Simulation summary

formula, symmetry, system, functional, remark, E_sol (no ZPE) [eV], E_sol incl. r2SCAN ZPE [eV]
cubic scandium trialuminide, "Pm-3m, no. 221", "one H atom captured by the Al monovacancy, H coordinated by 1 Al and 2 Sc, vacancy formation energy included, H referenced to H2 gas and removed Al to elemental Al", PBEsol on rescaled r2SCAN geometries, not checked against measurements, 1.53, 1.55